* Br3I3Mg2Mn [P1]: rVV10 (remark: doubtful) hole effective mass mh* harmonically averaged over directions 0.852 m_e
* BaCrF8Sr2 [P-1]: MACE-MPA-0 (machine-learned potential) (remark: without LO-TO splitting) highest Γ-point phonon frequency 479 cm^-1
* AgAlHfPd (110) surface [F-43m], 9.1-Å-thick slab: DFT-PBEsol surface energy γ 1.6 J m-2
* GaMgO4V [Imma], neutral O vacancy (Vac_O) (next to 1 Ga, 1 Mg and 2 V), 28-atom supercell: DFT (LDA) DOS within ~0.4 eV of EF 0.404 states/eV per atom, DOS spin polarization near EF 80.86 %, total spin moment per cell 7.865 Bohr magnetons, highest spin magnetic moment among all atomic sites 1.800 Bohr magnetons
* tetragonal S2Si, Fe atom occupying a Si lattice site (Fe_Si), 1 of 8 replaced: RS-DDH calculated max. energy gap near EF 1.483 eV, calculated HOMO-LUMO gap 1.317 eV, total spin moment per cell 4 Bohr magnetons, highest spin magnetic moment among all atomic sites 3.492 Bohr magnetons
* BaIr4La8 [P-1], neutral Ir vacancy (V_Ir) (site 1 of 2), 26-atom supercell: hybrid DFT (HSE06) DOS within ~0.4 eV of EF 0.846 states/eV per atom
* F2O6P2Zr [P-3m1]: rev-vdW-DF2 (remark: doubtful) hole effective mass mh* harmonically averaged over directions 2.245 m_e
* GaPSe2Te2 [P1]: hybrid DFT (HSE06) calculated energy gap 1.5 eV
* V3Ga2N [P4132], B substituting for N, 1 in 4: DFT (r2SCAN) DOS within ~0.4 eV of EF 0.536 states/eV per atom
* AlHf4Ni [P4/mcc]: r2SCAN+rVV10 DOS within ~0.4 eV of EF 1.107 states/eV per atom
* La2Cu3Ga4Al [P-4m2], neutral Ga vacancy (site 2 of 3), 30-atom cell: r2SCAN+SOC DOS within ~0.4 eV of EF 0.485 states/eV per atom
* ordered Ta0.5Nb0.5C (001) surface [I41/amd], 8.9-Å-thick slab: hybrid DFT (HSE06) calculated energy gap 0.0 eV